First-principles data

| crystal | symmetry | case | theory | result |
|---|---|---|---|---|
| KMgRhF6 | R3 | no spin | rev-vdW-DF2 | crystallographic density D_x 3.17 g/cm3 |
| Mg3Pt3SnSb2 | Imm2 | - | r²SCAN | spectral width of the transparent region above the lowest plasmon frequency 0.00 eV; photon-energy span of the hyperbolic band 0.00 eV; chroma C* 48; lightness in CIE L*a*b* colour space 76; a* 18; color coordinate b* 45 |
| Pb3IBrF4 | I4mm | - | r²SCAN | ion-clamped dielectric constant 4.71 |
| AgSb2S3Br | P21/m | - | r²SCAN | crystallographic density D_x 4.73 g/cm3; formation energy ΔE_cp relative to the most competing phases 58 meV/atom; crystal binding energy relative to isolated atoms 2.90 eV per atom |
| trigonal Nb2CH | P3m1, #156 | - | linear response in PBEsol | λ 0.28 |
| hexagonal Pt3Lu5 | P63/mcm, #193 | - | r²SCAN | total magnetic moment per atom 0.0 μ_B/atom |
| PbAlIO6 | P312 | - | r²SCAN | mean atomic volume 13 Å³/atom |
| monoclinic ZrSeS2 | P21/m, #11 | - | r2SCAN+rVV10 | calculated energy gap 1.1 eV |
| tetragonal V3P | I-4, #82 | - | r²SCAN | crystallographic density D_x 5.99 g/cm3; formation energy ΔE_cp relative to the most competing phases 16 meV/atom; crystal binding energy relative to isolated atoms 5.07 eV per atom; electronic DOS g(E_F) 0.71 per eV per atom |
| tetragonal PtTi3N | I4/mcm, #140 | - | GGA-PBE | net transport spin polarization along the majority-spin direction 0.0 %; plasma frequency anisotropy ω_p,max/ω_p,mid 1.8 |
| tetragonal GaYO | P4/nmm, #129 | - | r2SCAN+rVV10, for the best-conducting or the mean polarisation | lowest plasmon energy for the most conductive or the average polarisation 4.66 eV |
| tetragonal Cd7Rh4Sc5 | P4/mmm, #123 | - | r²SCAN | total magnetic moment per atom 0.0 μ_B/atom |